{"formula": "low-density a-InGaZnO4 (ρ = 5.53 g/cm³)", "case": "O atom (bonded to 2 In and 1 Ga; 2.77 Å from the defect) at an O vacancy (charge +2; the missing O was bonded to 1 In and 2 Ga; nearest metals In at 2.1 Å, Ga at 2.6 Å, Ga at 2.6 Å, In at 3.3 Å and Zn at 3.4 Å)", "xc": "HSE06 on r²SCAN geometries", "remark": "such values missed their lab check; a learned potential made the glass", "C_Q(¹⁷O) [MHz]": 5.91}